DFT results

Compound, Case, Functional, Remark, Result
CH₂OH* dissociation to HCHO* + H* on the HfN(100) surface exposing both Hf and N, -, harmonic transition-state theory on r2SCAN+rVV10//rev-vdW-DF2, the same calculation in rev-vdW-DF2 missed its lab check on barriers; the program warned about an electronic state, "log10 of the forward rate coefficient in s⁻¹ at 200 °C 7.0; log10 of the forward rate coefficient in s⁻¹ at 300 °C 7.9; log10 of the forward rate coefficient in s⁻¹ at 400 °C 8.5; common logarithm of the rate constant of the back reaction in s⁻¹ per site, at 300 °C and unit coverages -3.1"
amorphous TiO₂ with 4.1 OH/nm², "reaction [C4H11O3P]* + Ru(tmm)(CO)3 → [C4H11O3P]Ru(tmm)(CO)2* + CO (Ru(tmm)(CO)3 = tricarbonyl(trimethylenemethane)ruthenium) at a full inhibitor layer of butylphosphonic acid (bound by BuPO3H2 + OH* → PC4H10O3* + H2O; 3.4 per nm²), 1.46 nm² surface unit cell", optB88-vdW//r2SCAN+rVV10, not checked against measurements; one patch of a glass that a learned potential made; the separated products may be too high, "reaction energy to the fully separated products, referenced to the separated reactants 0.62 eV"
adsorbate-free Mo (110) facet, "O atom (in CO; bonded to C, and to Mo of the surface) of reacted CO2 (split into O (on Mo) and CO (on Mo)), 0.89 nm⁻² coverage", RPBE ΔSCF on r2SCAN+rVV10 geometries, not checked against measurements; other products may be lower, "chemical shift of the oxygen 1s binding energy relative to oxygen bonded to carbon in CO₂ vapour, corrected by adding the work function of the adsorbate-free surface -5.78 eV"
"3-atom Ta cluster on CH₃-terminated Si(111), with one CH₃ per top-layer Si atom", no chemical reaction with the support, rev-vdW-DF2, the same calculation in r2SCAN+rVV10 missed its lab check; may include a change of the surface itself; rests on an intact structure that is metastable against reacting with the surface, energy of the heaped or upright form less the flat-lying form -0.57 eV
the gas-phase dissociative electron attachment e⁻ + PdO(OH) → PdO + OH⁻, -, r2SCAN-D4//ωB97X-D3(BJ), not checked against measurements, minimum energy thermochemically required for the reaction at 0 K 1.53 eV
monoclinic Ga₂O₃, "N_O–V_Ga, charge -1, spin 1/2, on the Ga site with 4 O at a mean 1.84 Å and the O site with 3 Ga at a mean 1.87 Å, about C1 symmetry, nucleus: Ga with 6 O at 1.89 to 2.14 Å, 4.28 Å from the atom with the most spin", HSE06, this charge is never the stable one, ⁶⁹Ga quadrupolar coupling constant CQ 26.6 MHz; quadrupolar asymmetry parameter ηQ 0.03; Voronoi atomic spin population ρ 0.001 electrons; site-projected net spin of p character (PAW sphere) 0.001 electrons; Nd↑ − Nd↓ in the atom's PAW sphere 0.001 electrons
zinc-blende InP, "point defect Ga_P, total magnetization (μB): 3 for q = +1, 2 for q = 0", HSE06 + one-dimensional multiphonon theory, "the same atoms are lower as another defect; the spin is unsure; such values missed their lab check badly, and real capture can be far faster", "hole capture cross section by direct multiphonon emission at 300 K for the defect in charge state 0 7.8e-15 cm²; hole capture cross section by direct multiphonon emission at 150 K for the defect in charge state 0 4.2e-15 cm²; hole capture cross section by direct multiphonon emission at 450 K for the defect in charge state 0 9.7e-15 cm²; hole trapping coefficient at 300 K via direct multiphonon emission, trap charge state 0 prior to capture 1.1e-07 cm³/s; Ea of the hole-capture cross-section σp(T) around 300 K (initial charge state q = 0) 0.02 eV"
amorphous SiO₂ with 4.1 OH groups/nm², "O atom (in C4H11O3Si; bonded to C and Si; accepting an H bond from O) of the adsorbed product of the step O-Si(OEt)3* + H2O → O-Si(OH)(OEt)2* + EtOH (earlier: Si(OEt)4 binds at O-H and loses OEt as EtOH), 0.69 nm⁻² coverage", PBEsol ΔSCF on r2SCAN+rVV10 geometries, "not checked against measurements; one small patch, and a learned potential made the glass; the surface is metastable, as it has a lower form; the product may have lower forms", ΔEB(O 1s) relative to O bound to C and Si in gaseous Si(OC₂H₅)₄ 0.50 eV
wurtzite-structure ZnO containing 8.33 at.% lithium and 8.33 at.% scandium relative to total cations, "no applied stress, one SQS realization with cell contents Zn₄₀Li₄Sc₄O₄₈", r2SCAN+rVV10, -, "mean Born effective charge of O, ⊥ c -2.07 e; average Born effective charge of O along the c axis -2.12 e"
outward diffusion of S at the Al/Sc-terminated Al3Sc(111) surface, "1.1 S atoms/nm², from its most stable site 2.15 to 4.3 Å deep to that up to 2.15 Å deep", rev-vdW-DF2 + harmonic transition-state theory, "not checked against measurements; metastable, as a structure with a displaced host atom lies over 1 eV lower; the saddle leads to a state with a displaced host atom", decimal logarithm of the rate constant k in reciprocal seconds at 200 °C 10.2; decimal logarithm of the rate constant k in reciprocal seconds at 300 °C 10.6; decimal logarithm of the rate constant k in reciprocal seconds at 400 °C 10.9
gas-phase ion-pair formation e⁻ + ZrF2(NMe2) → ZrF(NMe2)⁺ + F⁻ + e⁻, -, ωB97M-V//ωB97X-D3(BJ), not checked against measurements, minimum energy thermochemically required for the reaction at 0 K 9.73 eV
gaseous TaI⁺, "quartet, cation of: tantalum monoiodide", ωB97X-D3(BJ), -, Ta-I internuclear distance 2.495 Å
clean Si0.75Ge0.25(001)-2×1, "band of the Si-H stretch of SiH3 bonded to Si (one mode per cell) at the reacting site after the step SiH4(g) → SiH3* + H* (at the two atoms of one dimer (bare Si and bare Si)), 2.4 nm² supercell", PBEsol, "not checked against measurements; the product may have lower forms; rough, from few k-points", per-cell infrared absorption intensity summed over x and y in the surface plane 54 km/mol
gas-phase dissociative electron attachment e⁻ + Zr(vinyl)(OMe)3 → Zr(OMe)3 + C2H3⁻, -, PBE0-D3(BJ)//ωB97X-D3(BJ), not checked against measurements, minimum energy thermochemically required for the reaction at 0 K 2.80 eV
bare NiAl(110), "C atom (in C4H10Ga; bonded to 2 H, C and Ga; one of 2 alike) of reacted GaEt3 (split into C4H10Ga (on Al and Ni) and C2H5 (on Al and Ni)), coverage 1.08 per nm²", r2SCAN ΔSCF on r2SCAN+rVV10 geometries, "its lab check passed, but had no case like this; other products may be lower", "C 1s binding energy (referenced to the Fermi level, calibrated to one measured line) 283.35 eV"
breaking of the Ta–O bond in the Ta₂O₅ model compound TaO(OH)₂-OTaO(OH)₂ by the HO₂⁻ ion (its O–O bond remaining unbroken) under aqueous conditions, "extra explicit waters: 3, etchant: 1 M, path: new group binds to the metal first", PBE0-D3(BJ)/SMD//B3LYP-D4, "this method missed its lab check; in ωB97M-V/SMD it lies below a neighboring minimum, so is no barrier from that side; includes the metal's uptake of water; the metal may hold too few waters; forms with a further bridge, which can be much lower, were left out", free energy of the Ta–O bond-forming transition state TS1 relative to the isolated reactants at 25 °C -63.8 kJ mol⁻¹; Gibbs energy ΔG of transition state 2 (transfer of hydrogen) relative to the infinitely separated reactants at 25 °C -86.5 kJ mol⁻¹